Computed values

EAM (force field) predicts that Ti2Ag (I4/mmm, tetragonal) has a V/N of 17.9 Å3/atom.
PET-OMat-S (machine-learned potential) predicts that the (11-20) facet of Ge5Si4C (R3m, rhombohedral) (7.6-Å-thick slab) has a specific surface energy of 0.75 J/m^2.
PBEsol predicts that substitutional Na on the Ta site (Na(Ta)) in TaPd (P4/nmm, tetragonal) (1/16 substitution) has a substitution energy of 2.28 eV.
rev-vdW-DF2 gives substitutional In on the Ta site (In(Ta)) in TaAs (I41md, tetragonal) (1/18 substitution) (remark: doubtful: it includes the strain energy of another functional's geometry) a substitution energy of 3.38 eV.
HSE06 gives a neutral In interstitial in NaScIn2Cl6 (R3) (30-atom cell) a calculated largest E_g near the Fermi energy of 1.299 eV, a calculated occupied-unoccupied gap of 0.454 eV, a net magnetic moment of the simulation cell (spin only) of 1 μB and a largest local magnetic moment (spin contribution) of 0.132 μB.
HSE06 gives InGa2Al3P6 (C2, monoclinic) a calculated minimum vertical band gap of 2.404 eV and a hole effective mass (harmonic mean over directions) of 0.298 m0.
PBEsol gives NbMo3 (R-3m, rhombohedral) an electronic density of states near the Fermi level (within about 0.2 eV) of 0.503 states/eV per atom and an average band velocity magnitude at E_F of 7.363 10⁵ m/s.
r²SCAN gives the (100) facet of ordered Si1.5Ge0.5C (Pmn21, orthorhombic) (7.8-Å-thick slab) a nearest-neighbor distance averaged over all atoms of 1.946 Å, a film thickness (nucleus to nucleus) of 8.126 Å and a smallest interatomic separation of 1.783 Å.